formula	system	functional	remark	result
AlN(0001) with adsorbed H	reaction InCH3(g) + H* → InH(CH3)* (insertion in a surface bond) at a surface Al atom, fractional H surface coverage 0.75, slab supercell with 1.00 nm² surface area per side	HSE06-D3(BJ)//r²SCAN+rVV10	not checked against measurements; a lower path may exist	activation barrier (from the adsorbed state) 1.76 eV; transition-state energy (relative to the separated reactants) -1.10 eV
amorphous mixed oxide of indium, gallium and zinc in the atomic proportions 2:3:1	In atom (neighbours O at 2.07, 2.08, 2.11, 2.14 and 2.19 Å; nearest metal Ga at 3.14 Å; 5.97 Å from the defect) at an O vacancy with one H 6.0 Å away (charge 0; as H on metal; the missing O was bonded to 1 In and 2 Ga; the metals nearest to the vacant site are In at 2.0 Å, Zn at 2.2 Å, Ga at 2.5 Å, Ga at 3.0 Å and In at 3.1 Å)	HSE06 on r²SCAN geometries	not checked against measurements; a learned potential made the glass; this method's Ga and In couplings were 30 to 70% too small in two measured radicals; the isotropic part lacks core polarization; this form is never the stable one in HSE06	isotropic ¹¹⁵In hyperfine coupling 30.4 MHz; principal ¹¹⁵In hyperfine value (smallest in size) 29.4 MHz; principal ¹¹⁵In hyperfine value (middle in size) 30.3 MHz; principal ¹¹⁵In hyperfine value (largest in size) 31.4 MHz